DFT results

Compound & System & Functional & Remark & I–In(surf) bond length [Å] & Vertical offset Δz from the highest non-H atom of the pre-adsorption surface [Å] \\
\hline
clean (110) surface of In$_{0.5}$Ga$_{0.5}$As & I atom (bonded to In of the surface) of reacted SiH2I2 (split into H2ISi (on As) and I (on In)), adsorbed at an areal density of 0.69/nm² & r2SCAN+rVV10 & the alloy is an ordered stand-in; other products may be lower & 2.73 & 2.0 \\